Calculated properties

compound	symmetry	system	theory	²⁵Mg nuclear quadrupole coupling constant [MHz]	Voronoi atomic spin population ρ [electrons]
MgO	Fm-3m	N on O's site next to a vacancy of O, charge +2, spin 1/2, about C2 symmetry, nucleus: Mg with 4 O at 1.96 to 2.09 Å and 1 N at 2.07 Å, 2.07 Å from the atom with the most spin, mean of 2 alike	r2SCAN on HSE06 geometries	-9.49	-0.009
4H-SiC	-	P-Mg pair (PSi–MgSi), 4H polytype, charge 0, spin 1/2, on the quasi-cubic site of Si and the quasi-cubic site of Si, about C1 symmetry, nucleus: Mg with 4 C at 2.06 to 2.19 Å, part of the defect, 2.19 Å from the atom with the most spin	DD-PBE0 on HSE06 geometries	15.6	0.048